Compound & Space group & System & measured & Functional & Remark & Result \\
\hline
zincblende mercury(II) sulfide & - & (110) slab, 12.5 Å thick & - & DFT-PBEsol & - & electron affinity 5.1 eV \\
In6SbAs4P & Cm & - & - & DFT-HSE06 & - & calculated E$_g$ 0.5 eV \\
Ge$_4$Si$_3$C & P3m1 & - & - & DFT-r2SCAN & - & calculated E$_g$ 0.0 eV \\
InAlPAs & P3m1 & S incorporated on the P sublattice, substituted fraction x = 1/9 & - & DFT-PBEsol & doubtful & total spin magnetic moment of the cell 0.002 μ_B; maximum local spin moment 0.000 μ_B \\
HfSe2 & P21/c & (001) surface, 16.2 Å film & - & DFT-PBE & doubtful: it includes the strain energy of another functional's geometry & surface energy 0.6 J/m^2 \\
Al$_2$SeS & R3m & neutral Al vacancy (site 1 of 4), 32-atom simulation cell, with respect to the elemental phases & - & PBE+D3(BJ) & - & formation energy 2.5 eV \\
Al$_6$PAs$_3$Sb$_2$ & Cm & neutral As vacancy (site 3 of 3), supercell of 36 atoms & - & HSE03 & - & calculated largest energy gap near the Fermi level 0.462 eV; calculated E$_{LUMO}$ − E$_{HOMO}$ 0.000 eV \\
NiBrI & R3m & - & - & PBE+D3(BJ) & - & cell parameter a 3.784 Å; c-axis lattice parameter 18.27 Å \\
MgCu$_3$S$_2$Se$_2$ & P3m1 & - & - & DFT-PBE & - & DOS within ~0.4 eV of E$_F$ 0.613 states/eV per atom \\
RuFe$_2$Ni & P4/mmm & (110) slab, 8.4 Å thick & - & DFT (LDA) & - & vacuum work function 5.1 eV \\
elemental ruthenium (Ru) & - & (10$\bar{1}$0) slab, 18.6 Å thick & work function 4.6 eV (single crystal, (10-10) face, recommended from several methods) & DFT-PBE & - & vacuum work function 4.8 eV \\
Ge4SeS3 & Pm & - & - & PET-OMAD-S (machine-learned potential) & doubtful: it includes the strain energy of another functional's geometry & formation energy referenced to the Pnma phases of GeSe and GeS 4.613 meV per atom \\
titanium(III) nitride (TiN) & - & O incorporated on the N sublattice, substituted fraction x = 1/16 & - & DFT-PBE & - & cell parameter a 4.254 Å; ⟨d$_{NN}$⟩ (dopant site, 6-fold coordination) 2.227 Å; change in cell volume per atom 0.377 % \\
lanthanum metal (La) & I4/mmm & Zr substitutional, substituted fraction x = 1/36 & - & DFT-PBEsol & - & cell parameter a 3.607 Å; c-axis lattice parameter 5.114 Å; ⟨d$_{NN}$⟩ (dopant site, 12-fold coordination) 3.494 Å; change in cell volume per atom -1.426 % \\
β-Si3N4 & P63/m & - & Si3N4 (amorphous): band gap 4.8 eV (photoelectron spectroscopy) & HSE06@PBE & - & calculated E$_g$ 5.8 eV \\
TiSnGeSiO$_8$ & P1 & - & - & r²SCAN+D3(BJ)-ATM & - & m$_e$* 0.92 m_0 \\
tetragonal hafnium(IV) oxide & - & N incorporated on the O sublattice, doped with 25% nitrogen and biaxially strained by -2% in the (001) plane & - & DFT-r2SCAN & doubtful: the moment doesn't fit the electron count, so bands are partly filled on this k-mesh & total spin magnetic moment of the cell 0.796 μ_B; maximum local spin moment 0.470 μ_B \\
HfMoN2 & P-6m2 & - & - & DFT-r2SCAN & - & volume 13 Å^3/atom \\
Na$_2$Li$_2$TeSe & R3m & (11$\bar{2}$0) slab, 4.7 Å thick & - & HSE06@PBE & - & ionization potential 4.9 eV \\
Sr$_2$HfSnO$_6$ & I4/m & neutral O vacancy (6-fold site), 30-atom simulation cell, with respect to the elemental phases & - & MACE-MPA-0+D3(BJ) (machine-learned potential) & - & formation energy 5.8 eV \\
ZrTiS$_4$ & P2$_1$2$_1$2 & - & - & SevenNet-l3i5 (machine-learned potential) & - & isotropic shear modulus μ (Hill approximation) 32.69 GPa; VRH-averaged elastic modulus E 85.44 GPa \\
Al$_4$As$_3$P & P$\bar{4}$3m & - & - & PBEsol+D3(BJ) & doubtful & static dielectric constant 11 \\
Ga$_7$As$_2$P$_2$Sb$_3$ & P1 & - & - & DFT-PBEsol & doubtful: it includes the strain energy of another functional's geometry & formation energy referenced to the R3 phases of Ga$_7$As$_4$Sb$_3$ and Ga$_7$P$_4$Sb$_3$ 0.795 meV per atom \\
HfTi2N3 & I4/mmm & (110) surface, 4.3 Å film & - & DFT-PBEsol & - & vacuum work function 2.5 eV \\
Mo & Im-3m & - & - & DFT-PBE & - & DOS within ~0.4 eV of E$_F$ 0.593 states/eV per atom \\
ScAgS$_2$ & R3m & (11$\bar{2}$0) slab, 5.5 Å thick & - & DFT-PBEsol & - & average nearest-neighbor distance 2.418 Å; slab thickness d between the centres of the outermost atoms 4.090 Å; shortest interatomic contact 2.356 Å \\
TlGaSeTe & Fmmm & - & - & DFT-PBEsol & - & volume 28 Å^3/atom \\
CoRu$_2$Al$_3$ & P$\bar{3}$m1 & - & - & WC & - & formation energy referenced to the Pm$\bar{3}$m phases of RuAl and CoAl -2.623 meV per atom \\
BiSbS3 & Cm & sheet, 1 layer & - & PBE+D3(BJ) & doubtful & ionization potential 6.0 eV \\
SnGe2SeTe2 & P3m1 & - & - & PBE0@PBE & - & calculated E$_g$ 1.0 eV \\
rocksalt titanium(IV) carbide & - & (110) slab, 10.7 Å thick & TiC (Fm-3m): mean surface energy 1.19 J/m² (polycrystal) & DFT-PBE & - & surface energy 3.6 J/m^2 \\
GeSi$_4$ & Cm & Bi incorporated on the Ge sublattice, substituted fraction x = 1/6 & Si0.8Ge0.2 (alloy, amorphous): optical gap 1.62 eV (film, hydrogenated (a-Si1-xGex:H), glow discharge) & DFT-PBEsol & doubtful: the k-points may have missed a band edge, or a crossing of bands & calculated largest energy gap near the Fermi level 0.314 eV; calculated E$_{LUMO}$ − E$_{HOMO}$ 0.000 eV \\